Simulation summary

| compound | symmetry | system | theory | remark | result | experiment |
|---|---|---|---|---|---|---|
| SnGeSi4 | P-1 | - | HSE06 | doubtful: it includes the strain energy of another functional's geometry | formation energy referenced to the C2/m phases of GeSi2 and SnSi2 3.899 meV atom⁻¹ | - |
| NbSSe | R3m, no. 160 | - | vdW-DF | - | calculated electronic band gap 0.0 eV | - |
| 3R-InAgO2(11-20) slab | - | 8.2 Å film | PBEsol | - | γ_surf 1.0 J/m^2 | - |
| InGa4Al3Sb8 | Pm | - | PBEsol+D3(BJ) | doubtful: it includes the strain energy of another functional's geometry | formation enthalpy 0.0 eV per atom | - |
| Y2GaN3 | P3m1, no. 156 | point defect V(Y)^× (site 2 of 2), 24-atom cell | PBEsol | - | calculated largest energy gap near the Fermi level 0.244 eV; calculated occupied-unoccupied gap 0.088 eV | - |
| LuZrAu4 | C2/m | - | SevenNet-l3i5 (machine-learned potential) | - | atomic volume 20 Å³/atom | - |
| Mo3WSe2Te6 | - | sheet | PBEsol | - | formation enthalpy -0.3 eV per atom | - |
| Sb2SSeTe | R3m | sheet, 2 layers | r2SCAN+D4 | doubtful | ionization energy 6.0 eV | - |
| WGeSi(010) slab | Cmcm, no. 63 | 12.1 Å film | r2SCAN | - | electronic density of states near the Fermi level (within about 0.2 eV) 0.432 states/eV per atom | - |
| wurtzite CdS | P63mc | As substituting for S, under -0.8% of biaxial strain in the (0001) plane, 25% As | PBE | - | lattice parameter a 4.167 angstrom; lattice parameter c 7.131 angstrom; average nearest-neighbor distance at the 4-coordinate dopant site 2.689 angstrom; lattice volume change on a per-atom basis 3.607 % | - |
| B3P2N | Cmc21, no. 36 | - | PBE | doubtful: it includes the strain energy of another functional's geometry | formation enthalpy -0.4 eV per atom | - |
| ReMo2S6 | Cm, no. 8 | - | PBE+D3(BJ) | - | lattice parameter a 16.32 angstrom; cell length b 3.132 angstrom; lattice parameter c 6.250 angstrom; D_calc 6.195 g/cm3; nearest-neighbor distance averaged over all atoms 2.388 angstrom; conventional unit-cell parameter β 106.8 ° | - |
| Cs2Y2Cd2TeSe5 | Amm2 | - | PBE | - | atomic volume 34 Å³/atom | - |
| BaS2 | Cmcm | (001) surface, 12.0 Å film | PBEsol | - | EA 3.0 eV | - |
| WMo3 | P4/mmm | (110) surface, 8.9 Å film | PBEsol | - | γ_surf 3.2 J/m^2 | - |
| In3Ni2(10-10) slab | P-3m1, no. 164 | 7.5 Å film | PBEsol | - | γ_surf 1.5 J/m^2 | - |
| CaZrCo4Si4 | C2/m | neutral Si vacancy (site 1 of 2), 30-atom cell | PBEsol | - | electronic density of states near the Fermi level (within about 0.4 eV) 0.664 states/eV per atom | - |
| zincblende CdO(110) slab | - | 14.6 Å film | HSE06 | - | calculated smallest valence-to-conduction band gap at the same k-point 1.352 eV | bulk CdO (rock salt, Fm-3m): smallest direct gap = 2.3 eV |
| In3P2Sb(11-20) slab | P3m1, no. 156 | 6.5 Å film | PBEsol | - | calculated electronic band gap 0.4 eV | - |
| ordered Mg0.5Zn0.5Se | R-3m, no. 166 | point defect Ga(Zn), 1 in 7 | SevenNet-l3i5 (machine-learned potential) | - | substitution energy E_sub 0.2 eV | - |
| GaScGeSiO7 | P1, no. 1 | point defect B(Ge), 1 in 4 | r2SCAN | - | lattice parameter a 4.708 angstrom; cell length b 5.216 angstrom; lattice parameter c 5.229 angstrom; average nearest-neighbor distance at the 4-coordinate dopant site 1.478 angstrom; lattice volume change on a per-atom basis -2.508 % | - |
| ordered Cd0.5Mg0.25Zn0.25S0.75Te0.25 | Pm, no. 6 | - | r2SCAN | - | atomic volume 25 Å³/atom | - |
| MgCdZn2O4 | Amm2 | - | SevenNet-l3i5 (machine-learned potential) | - | transverse elastic wave velocity in the polycrystal 2.369 km/s; ΘD (elastic) 329.8 K | - |
| ordered Ga0.5Al0.5Sb(010) slab | Cm, no. 8 | 5.6 Å film | r2SCAN | doubtful | electronic density of states near the Fermi level (within about 0.2 eV) 0.331 states/eV per atom | - |